We ran DFT-LDA on an atomically thin sheet of ordered In0.75Ga0.25Te0.5Se0.5 (in-plane uniaxial ε = +2%, ⊥ shortest lattice translation) (remark: doubtful) and found that its VBM depth below vacuum is 5.74 eV.
When Fe3TiO6 (R3, No. 146) is calculated with PBE+U, the total magnetic moment per atom is 0.40 μB/atom.
When NbMoS4 (P-6m2) is calculated with rVV10, the DOS within ~0.2 eV of EF is 0.458 states/eV per atom.
We ran HSE06@PBE on ordered AgCl0.5Br0.5 (Amm2, No. 38) and found that its computed minimum direct band gap is 2.744 eV.